Simulation summary

Calculations on Sr5BaO6 [C2/m] with GGA-PBEsol (remark: doubtful) yield an electron effective mass of 0.50 m₀.
With GGA-PBEsol, we obtain for CsNaBi2Ti4O12 [Amm2] (-1.5% biaxial strain in the (001) plane, other dimensions held) an electron effective mass of 0.50 m₀.
Calculations on Zn2SeO [P-4m2] with r2SCAN+D3(BJ) yield an electron effective mass of 0.13 m₀.
With r²SCAN, we obtain for Y4SiO8 [C2/m] an electron effective mass of 0.57 m₀.